{"compound": "zircon-type ZrSiO₄", "system": "nitrogen atom occupying an oxygen lattice site (N_O), charge 0, spin 1/2, about Cs symmetry, nucleus: Zr with 7 O at 2.12 to 2.30 Å and 1 N at 2.19 Å, 2.19 Å from the atom with the most spin", "method": "HSE", "remark": "the isotropic part is numerically unsure by about 3 MHz; the isotropic part lacks core polarization", "⁹¹Zr hyperfine interaction tensor eigenvalue closest to zero [MHz]": 12.0, "⁹¹Zr hyperfine interaction tensor eigenvalue of second-largest magnitude [MHz]": 14.1, "zirconium-91 principal hyperfine coupling (largest in magnitude) [MHz]": 15.9}